Crystal & System & Method & Remark & Energy relative to the wurtzite film [meV per formula unit] \\
\hline
layered hexagonal phase of AlN containing magnesium at 16.7% and silicon at 16.7% of the cation sites, constrained to stay flat & in-plane cell vectors of the wurtzite phase's (0001) plane scaled by +3% biaxial strain, one special quasi-random Al$_{32}$Mg$_8$Si$_8$N$_{48}$ cell & r²SCAN+rVV10 & not checked against measurements & 236.5 \\